Relaxed structures from a DFT study of interstitial Pd at the perfect 60° dislocation in Si (Fd-3m)

They can include metastable forms and reference structures, such as a clean host or a free molecule. Learned potentials proposed many of the starting structures, and made any amorphous part.

The defect in the dipole's cell (PdSi576), relaxed in r2SCAN:
577
Lattice="18.2425 -18.9558 -1.0481 21.6862 18.9558 0.6063 0 0 15.3992" pbc="T T T"
Si 23.821 -0.399 -0.186
Si 25.961 0.446 -0.207
Si 17.623 -2.762 -0.062
Si 19.825 -16.201 0.011
Si 22.11 -15.402 0.023
Si 20.048 -6.722 0.049
Si 22.26 -5.924 0.046
Si 15.475 -3.598 0.007
Si 22.101 -3.559 -0.035
Si 24.308 -2.736 -0.013
Si 15.484 -15.432 0.068
Si 15.637 -13.081 0.136
Si 22.275 -13.033 0.071
Si 17.843 -12.25 0.089
Si 24.549 -12.269 0.111
Si 17.89 -9.891 0.106
Si 24.595 -9.874 0.107
Si 20.101 -9.086 0.081
Si 13.499 -6.834 0.145
Si 26.843 -6.645 0.118
Si 15.64 -5.951 0.087
Si 29.094 -3.3 0.135
Si 11.299 -3.18 0.142
Si 13.54 -9.152 0.175
Si 26.851 -9.071 0.164
Si 29.096 -5.753 0.177
Si 11.34 -9.882 0.343
Si 31.542 -2.632 0.348
Si 10.892 -0.932 0.33
Si 32.235 -0.323 0.449
Si 9.128 -6.143 0.482
Si 38.807 -0.426 0.518
Si 34.511 0.399 0.519
Si 6.913 -6.785 0.605
Si 9.144 -3.858 0.587
Si 34.951 2.734 0.731
Si 4.992 -2.748 0.756
Si 30.795 3.842 0.899
Si 33.025 6.769 0.881
Si 5.436 -0.412 0.969
Si 7.711 0.31 1.038
Si 1.154 0.411 0.977
Si 30.81 6.127 1.003
Si 29.049 0.909 1.141
Si 8.4 2.62 1.132
Si 28.597 9.865 1.142
Si 28.641 3.157 1.337
Si 10.842 3.291 1.34
Si 10.841 5.746 1.294
Si 26.438 6.816 1.338
Si 13.087 9.065 1.309
Si 26.398 9.134 1.309
Si 24.304 13.066 1.35
Si 17.676 5.912 1.431
Si 24.295 5.937 1.394
Si 13.094 6.638 1.356
Si 19.887 6.71 1.43
Si 19.837 9.073 1.4
Si 15.345 9.862 1.372
Si 22.048 9.878 1.376
Si 22.097 12.237 1.395
Si 15.393 12.256 1.37
Si 17.668 13.019 1.413
Si 24.459 15.417 1.418
Si 15.62 2.725 1.493
Si 22.306 2.749 1.541
Si 17.828 3.547 1.513
Si 24.456 3.584 1.472
Si 17.838 15.387 1.464
Si 20.123 16.187 1.477
Si 13.972 -0.458 1.673
Si 20.535 -0.413 1.723
Si 27.182 -0.293 1.742
Si 16.109 0.388 1.661
Si 22.711 0.406 1.729
Si 18.758 -15.4 1.947
Si 18.752 -3.569 1.879
Si 25.541 -3.497 1.941
Si 14.374 -2.809 1.926
Si 20.935 -2.761 1.867
Si 16.522 -16.238 1.971
Si 18.929 -13.039 2.003
Si 21.168 -12.238 1.997
Si 21.219 -9.87 2.005
Si 16.795 -9.099 2.037
Si 23.457 -9.08 2.021
Si 16.737 -6.745 2.012
Si 23.419 -6.7 1.983
Si 18.921 -5.929 1.966
Si 25.653 -5.882 2.019
Si 12.363 -3.909 2.047
Si 27.783 -2.607 1.992
Si 14.575 -12.263 2.069
Si 14.611 -9.927 2.096
Si 27.974 -9.919 2.108
Si 30.23 -6.618 2.127
Si 12.435 -6.191 2.123
Si 32.52 -5.88 2.241
Si 10.236 -9.165 2.307
Si 32.64 -3.493 2.281
Si 34.989 -2.762 2.347
Si 31.17 0.709 2.267
Si 10.229 -6.864 2.367
Si 35.504 -0.431 2.44
Si 8.125 -2.952 2.547
Si 37.774 0.38 2.457
Si 5.866 -5.965 2.553
Si 5.939 -3.639 2.649
Si 33.955 3.612 2.673
Si 10.846 -0.9 2.775
Si 31.751 2.934 2.765
Si 34.055 5.943 2.777
Si 2.196 -0.4 2.901
Si 4.482 0.405 2.938
Si 8.568 -0.671 2.958
Si 4.954 2.742 2.995
Si 29.716 6.825 2.979
Si 29.698 9.128 3.039
Si 7.3 3.465 3.06
Si 7.42 5.857 3.092
Si 27.552 6.043 3.243
Si 9.709 6.6 3.196
Si 11.963 9.904 3.216
Si 25.311 9.932 3.229
Si 12.148 2.625 3.321
Si 14.286 5.878 3.302
Si 16.52 6.691 3.343
Si 23.19 6.729 3.317
Si 16.483 9.071 3.307
Si 23.137 9.083 3.294
Si 18.722 9.859 3.325
Si 18.775 12.227 3.335
Si 25.346 12.258 3.261
Si 21.016 13.027 3.331
Si 25.556 2.798 3.413
Si 14.395 3.495 3.382
Si 21.172 3.559 3.445
Si 27.647 3.717 3.37
Si 21.006 5.917 3.361
Si 21.193 15.388 3.391
Si 23.437 16.219 3.373
Si 12.688 0.305 3.502
Si 18.99 2.748 3.459
Si 17.216 -0.424 3.627
Si 19.377 0.401 3.617
Si 23.919 -0.391 3.676
Si 26.086 0.488 3.668
Si 22.105 -3.555 3.812
Si 17.631 -2.767 3.794
Si 24.319 -2.739 3.835
Si 19.822 -16.198 3.861
Si 15.465 -15.433 3.903
Si 22.105 -15.395 3.872
Si 22.272 -13.029 3.92
Si 17.84 -12.253 3.936
Si 20.1 -9.086 3.929
Si 20.048 -6.721 3.896
Si 15.639 -5.958 3.942
Si 22.261 -5.922 3.894
Si 15.486 -3.603 3.852
Si 11.221 -3 3.857
Si 15.63 -13.079 3.974
Si 24.545 -12.266 3.958
Si 17.888 -9.892 3.955
Si 24.592 -9.874 3.955
Si 26.848 -9.074 4.013
Si 13.512 -6.875 4.05
Si 26.838 -6.649 3.966
Si 29.09 -5.763 4.022
Si 29.079 -3.312 3.967
Si 13.542 -9.185 4.055
Si 11.337 -9.908 4.199
Si 31.505 -2.641 4.188
Si 32.061 -0.305 4.208
Si 9.137 -6.098 4.32
Si 34.405 0.408 4.327
Si 6.923 -6.759 4.447
Si 9.136 -3.799 4.412
Si 38.808 -0.432 4.368
Si 5.017 -2.749 4.622
Si 34.923 2.733 4.564
Si 33.014 6.739 4.739
Si 1.136 0.417 4.818
Si 30.8 3.778 4.774
Si 5.54 -0.424 4.859
Si 30.8 6.078 4.866
Si 7.883 0.288 4.976
Si 8.434 2.625 4.993
Si 28.601 9.887 4.987
Si 10.848 5.749 5.149
Si 26.429 6.849 5.136
Si 26.397 9.161 5.13
Si 10.857 3.299 5.199
Si 24.296 5.945 5.237
Si 13.098 6.636 5.207
Si 13.09 9.06 5.16
Si 15.345 9.86 5.223
Si 22.049 9.876 5.227
Si 22.1 12.237 5.247
Si 15.394 12.252 5.221
Si 24.31 13.061 5.211
Si 15.609 2.725 5.34
Si 28.716 2.974 5.325
Si 24.445 3.592 5.322
Si 17.673 5.908 5.283
Si 19.886 6.706 5.283
Si 19.837 9.071 5.251
Si 17.668 13.015 5.262
Si 17.836 15.381 5.312
Si 24.476 15.416 5.282
Si 20.119 16.183 5.324
Si 22.298 2.755 5.382
Si 17.824 3.541 5.364
Si 13.841 -0.503 5.496
Si 20.539 -0.415 5.549
Si 16.006 0.377 5.495
Si 22.699 0.411 5.538
Si 18.757 -3.573 5.732
Si 20.938 -2.761 5.715
Si 27.235 -0.329 5.658
Si 16.504 -16.235 5.814
Si 18.748 -15.404 5.796
Si 21.164 -12.242 5.848
Si 23.413 -6.707 5.834
Si 18.928 -5.931 5.817
Si 12.291 -3.741 5.81
Si 25.531 -3.511 5.793
Si 14.377 -2.812 5.763
Si 27.779 -2.647 5.837
Si 18.923 -13.043 5.853
Si 14.592 -12.279 5.924
Si 21.215 -9.874 5.856
Si 16.799 -9.098 5.888
Si 23.454 -9.086 5.872
Si 16.745 -6.743 5.863
Si 12.387 -6.066 5.939
Si 25.647 -5.892 5.871
Si 14.628 -9.953 5.956
Si 27.975 -9.915 5.958
Si 30.232 -6.619 5.971
Si 10.24 -9.149 6.147
Si 32.519 -5.871 6.086
Si 32.638 -3.48 6.123
Si 10.221 -6.845 6.207
Si 34.987 -2.757 6.189
Si 35.464 -0.421 6.249
Si 31.368 0.648 6.226
Si 37.752 0.383 6.287
Si 5.883 -5.96 6.408
Si 8.187 -2.952 6.421
Si 29.086 0.861 6.386
Si 5.983 -3.63 6.513
Si 33.997 3.619 6.537
Si 31.81 2.931 6.64
Si 34.071 5.946 6.633
Si 2.173 -0.395 6.728
Si 4.442 0.416 6.746
Si 4.953 2.748 6.836
Si 29.71 6.842 6.82
Si 8.771 -0.728 6.916
Si 7.3 3.48 6.9
Si 7.419 5.867 6.937
Si 29.701 9.143 6.879
Si 9.708 6.607 7.044
Si 27.58 3.874 7.144
Si 27.507 6.16 7.063
Si 23.143 9.083 7.145
Si 11.965 9.905 7.064
Si 25.328 9.908 7.087
Si 25.364 12.245 7.115
Si 12.151 2.594 7.18
Si 25.554 2.799 7.247
Si 14.392 3.484 7.236
Si 14.282 5.87 7.156
Si 21.014 5.916 7.212
Si 16.517 6.687 7.194
Si 23.199 6.73 7.168
Si 16.48 9.067 7.157
Si 18.719 9.857 7.175
Si 18.772 12.224 7.185
Si 21.011 13.025 7.18
Si 21.184 15.385 7.237
Si 23.421 16.223 7.214
Si 18.993 2.747 7.309
Si 21.177 3.556 7.298
Si 17.216 -0.419 7.443
Si 12.751 0.279 7.425
Si 19.392 0.4 7.449
Si 23.8 -0.402 7.503
Si 25.931 0.449 7.465
Si 17.624 -2.762 7.637
Si 19.824 -16.201 7.708
Si 22.109 -15.402 7.721
Si 20.046 -6.724 7.749
Si 22.257 -5.926 7.746
Si 15.476 -3.598 7.706
Si 22.1 -3.561 7.662
Si 24.305 -2.736 7.681
Si 15.479 -15.434 7.769
Si 15.635 -13.083 7.836
Si 22.274 -13.034 7.77
Si 17.841 -12.252 7.789
Si 24.548 -12.27 7.81
Si 17.888 -9.893 7.806
Si 24.593 -9.875 7.806
Si 20.099 -9.087 7.781
Si 13.499 -6.834 7.845
Si 26.839 -6.647 7.818
Si 15.64 -5.951 7.786
Si 29.087 -3.322 7.807
Si 11.299 -3.18 7.842
Si 13.54 -9.152 7.875
Si 26.849 -9.073 7.865
Si 29.096 -5.768 7.867
Si 11.341 -9.883 8.044
Si 10.893 -0.932 8.031
Si 31.528 -2.637 8.05
Si 32.231 -0.331 8.144
Si 9.128 -6.144 8.182
Si 38.801 -0.426 8.21
Si 34.506 0.397 8.216
Si 6.913 -6.786 8.304
Si 9.144 -3.858 8.287
Si 34.944 2.731 8.432
Si 4.992 -2.747 8.455
Si 30.799 3.837 8.603
Si 33.027 6.767 8.582
Si 5.437 -0.412 8.668
Si 7.711 0.31 8.738
Si 1.15 0.411 8.672
Si 30.814 6.123 8.706
Si 28.999 0.903 8.826
Si 8.401 2.62 8.832
Si 28.597 9.864 8.841
Si 10.842 3.291 9.041
Si 10.842 5.746 8.994
Si 26.439 6.813 9.037
Si 13.088 9.063 9.011
Si 26.399 9.132 9.008
Si 24.303 13.066 9.048
Si 28.653 3.156 9.056
Si 17.676 5.912 9.131
Si 24.295 5.936 9.093
Si 13.094 6.637 9.057
Si 19.888 6.709 9.13
Si 19.837 9.072 9.099
Si 15.345 9.864 9.072
Si 22.048 9.877 9.075
Si 22.097 12.236 9.094
Si 15.393 12.259 9.068
Si 17.668 13.021 9.11
Si 24.459 15.418 9.117
Si 15.621 2.725 9.193
Si 22.305 2.749 9.239
Si 17.829 3.547 9.212
Si 24.455 3.584 9.17
Si 17.835 15.39 9.16
Si 20.121 16.187 9.174
Si 13.974 -0.458 9.373
Si 20.532 -0.414 9.422
Si 27.1 -0.286 9.424
Si 16.112 0.388 9.361
Si 22.706 0.407 9.427
Si 18.76 -15.4 9.645
Si 18.753 -3.569 9.578
Si 25.518 -3.492 9.649
Si 14.375 -2.809 9.626
Si 20.936 -2.761 9.566
Si 27.749 -2.614 9.631
Si 16.524 -16.238 9.669
Si 18.93 -13.039 9.702
Si 21.169 -12.238 9.696
Si 21.22 -9.87 9.705
Si 16.793 -9.101 9.737
Si 23.457 -9.079 9.721
Si 16.736 -6.747 9.712
Si 23.419 -6.699 9.683
Si 18.92 -5.93 9.666
Si 25.652 -5.878 9.72
Si 12.364 -3.909 9.746
Si 14.571 -12.269 9.769
Si 14.608 -9.931 9.796
Si 27.975 -9.916 9.809
Si 30.236 -6.612 9.821
Si 12.435 -6.191 9.822
Si 32.525 -5.875 9.941
Si 10.236 -9.165 10.006
Si 32.643 -3.488 9.98
Si 34.992 -2.76 10.046
Si 31.182 0.67 9.988
Si 10.23 -6.864 10.067
Si 35.511 -0.429 10.137
Si 8.125 -2.952 10.246
Si 37.779 0.379 10.153
Si 5.865 -5.965 10.252
Si 5.939 -3.638 10.348
Si 33.942 3.596 10.379
Pd 29.399 -1.003 10.527
Si 10.846 -0.899 10.476
Si 31.731 2.918 10.476
Si 34.05 5.931 10.477
Si 2.193 -0.399 10.598
Si 4.481 0.405 10.636
Si 8.569 -0.67 10.658
Si 4.954 2.743 10.694
Si 29.716 6.826 10.678
Si 29.698 9.129 10.737
Si 7.3 3.466 10.759
Si 7.421 5.858 10.792
Si 27.551 6.044 10.943
Si 9.709 6.602 10.896
Si 11.964 9.907 10.917
Si 25.309 9.933 10.926
Si 12.149 2.625 11.021
Si 14.286 5.878 11.003
Si 16.521 6.692 11.043
Si 23.19 6.727 11.017
Si 16.483 9.072 11.007
Si 23.137 9.082 10.994
Si 18.722 9.86 11.024
Si 18.775 12.228 11.033
Si 25.345 12.259 10.959
Si 21.015 13.028 11.03
Si 25.55 2.802 11.116
Si 14.395 3.495 11.082
Si 21.172 3.559 11.145
Si 27.642 3.718 11.077
Si 21.006 5.917 11.061
Si 21.192 15.389 11.088
Si 23.435 16.219 11.071
Si 12.689 0.306 11.201
Si 18.99 2.748 11.159
Si 17.218 -0.424 11.328
Si 19.381 0.401 11.32
Si 23.902 -0.386 11.384
Si 26.062 0.494 11.376
Si 22.102 -3.554 11.514
Si 17.633 -2.767 11.494
Si 24.312 -2.731 11.546
Si 19.824 -16.196 11.56
Si 15.477 -15.425 11.603
Si 22.107 -15.393 11.571
Si 22.275 -13.026 11.619
Si 17.844 -12.249 11.636
Si 20.101 -9.084 11.629
Si 20.049 -6.72 11.595
Si 15.639 -5.958 11.641
Si 22.262 -5.921 11.594
Si 15.487 -3.603 11.551
Si 11.221 -3 11.556
Si 15.635 -13.074 11.674
Si 24.549 -12.261 11.657
Si 17.89 -9.89 11.654
Si 24.598 -9.866 11.654
Si 26.855 -9.062 11.713
Si 13.512 -6.874 11.749
Si 26.85 -6.629 11.665
Si 29.108 -5.731 11.709
Si 29.078 -3.258 11.68
Si 13.543 -9.185 11.754
Si 11.337 -9.907 11.898
Si 31.538 -2.606 11.892
Si 32.131 -0.293 11.931
Si 9.137 -6.098 12.019
Si 34.456 0.422 12.044
Si 6.923 -6.758 12.145
Si 9.136 -3.799 12.111
Si 38.811 -0.431 12.067
Si 5.016 -2.749 12.321
Si 34.94 2.744 12.268
Si 33.015 6.74 12.438
Si 1.138 0.418 12.517
Si 30.796 3.785 12.48
Si 5.538 -0.423 12.558
Si 30.8 6.083 12.565
Si 7.881 0.289 12.675
Si 8.434 2.626 12.693
Si 28.6 9.89 12.685
Si 10.848 5.751 12.848
Si 26.425 6.856 12.832
Si 26.395 9.166 12.828
Si 10.857 3.299 12.899
Si 24.294 5.946 12.94
Si 13.098 6.639 12.908
Si 13.089 9.065 12.862
Si 15.346 9.862 12.923
Si 22.049 9.877 12.926
Si 22.099 12.238 12.946
Si 15.394 12.255 12.922
Si 24.309 13.062 12.91
Si 15.61 2.725 13.04
Si 28.713 2.981 13.03
Si 24.444 3.592 13.029
Si 17.673 5.909 12.982
Si 19.886 6.707 12.983
Si 19.837 9.072 12.951
Si 17.668 13.017 12.962
Si 17.838 15.382 13.012
Si 24.474 15.417 12.981
Si 20.12 16.184 13.023
Si 22.297 2.756 13.084
Si 17.825 3.541 13.063
Si 13.841 -0.503 13.196
Si 16.007 0.377 13.196
Si 20.541 -0.414 13.257
Si 22.701 0.413 13.253
Si 18.757 -3.572 13.433
Si 20.938 -2.76 13.418
Si 27.246 -0.317 13.357
Si 16.512 -16.232 13.515
Si 18.754 -15.402 13.496
Si 21.167 -12.24 13.548
Si 23.417 -6.703 13.533
Si 18.929 -5.93 13.517
Si 12.292 -3.74 13.509
Si 25.532 -3.505 13.499
Si 14.377 -2.812 13.463
Si 18.927 -13.041 13.552
Si 14.595 -12.276 13.624
Si 21.217 -9.872 13.555
Si 16.801 -9.096 13.587
Si 23.456 -9.083 13.571
Si 16.746 -6.742 13.562
Si 12.387 -6.065 13.638
Si 25.651 -5.886 13.571
Si 27.776 -2.636 13.562
Si 14.629 -9.95 13.656
Si 27.977 -9.911 13.657
Si 30.232 -6.597 13.672
Si 10.24 -9.147 13.846
Si 32.524 -5.867 13.789
Si 32.652 -3.478 13.827
Si 10.221 -6.844 13.906
Si 34.997 -2.754 13.893
Si 31.382 0.656 13.926
Si 35.489 -0.419 13.962
Si 37.769 0.385 13.994
Si 5.883 -5.96 14.108
Si 8.186 -2.952 14.12
Si 29.099 0.874 14.088
Si 5.983 -3.629 14.212
Si 34.003 3.624 14.238
Si 31.816 2.938 14.34
Si 34.074 5.95 14.333
Si 2.172 -0.395 14.429
Si 4.441 0.417 14.446
Si 4.953 2.748 14.536
Si 29.707 6.848 14.518
Si 8.769 -0.728 14.615
Si 7.3 3.481 14.599
Si 7.42 5.869 14.637
Si 29.701 9.148 14.578
Si 9.709 6.609 14.743
Si 27.571 3.891 14.838
Si 27.502 6.173 14.76
Si 23.142 9.085 14.845
Si 11.963 9.917 14.763
Si 25.327 9.909 14.787
Si 25.363 12.246 14.815
Si 12.151 2.594 14.879
Si 14.391 3.485 14.935
Si 14.282 5.871 14.855
Si 21.013 5.916 14.913
Si 16.517 6.688 14.893
Si 23.198 6.732 14.869
Si 16.48 9.068 14.857
Si 18.719 9.857 14.874
Si 18.772 12.225 14.885
Si 21.011 13.025 14.88
Si 21.184 15.386 14.937
Si 23.421 16.223 14.914
Si 18.993 2.748 15.01
Si 25.557 2.796 14.952
Si 21.177 3.556 14.999
Si 17.215 -0.42 15.144
Si 12.75 0.279 15.124
Si 19.39 0.4 15.152
